antipolar orthorhombic (Pbca) HfO2 with Ca on 3.12% of the cation sites and compensating vacancies on 1.56% of the O sites, clamped to the polar phase's (001) plane at -3% biaxial strain, in its own lowest orientation, one quasi-random Hf31CaO63 cell by r2SCAN+rVV10 → effective number of nearest neighbors of Ca 6.0, mean bond length of calcium atoms 2.292 Å, effective number of nearest neighbors of Hf 6.7, mean bond length of hafnium atoms 2.123 Å, effective number of nearest neighbors of O 3.4, mean bond length of oxygen atoms 2.123 Å
tetragonal (P42/nmc) ZrO2:Ca with Ca at a cation-site fraction of 3.12% and compensating V_O at an O-site fraction of 1.56%, clamped to the polar phase's (111) plane at -2% biaxial strain, in its own lowest orientation, one quasi-random Zr31CaO63 cell by r2SCAN+rVV10 → effective number of nearest neighbors of Ca 6.8, mean bond length of calcium atoms 2.315 Å, effective number of nearest neighbors of Zr 6.7, mean bond length of zirconium atoms 2.149 Å, effective number of nearest neighbors of O 3.4, mean bond length of oxygen atoms 2.152 Å
tetragonal (P42/nmc) Hf0.5Zr0.5O2:Ca with Ca at a cation-site fraction of 3.12% and compensating V_O at an O-site fraction of 1.56%, clamped to the polar phase's (111) plane at -1% biaxial strain, in its own lowest orientation, one quasi-random Zr16Hf15CaO63 cell by r2SCAN+rVV10 (remark: the tetragonal cell is distorted, and is tetragonal only on average) → effective number of nearest neighbors of Ca 6.5, mean bond length of calcium atoms 2.324 Å, effective number of nearest neighbors of Hf 6.6, mean bond length of hafnium atoms 2.126 Å, effective number of nearest neighbors of Zr 6.7, mean bond length of zirconium atoms 2.150 Å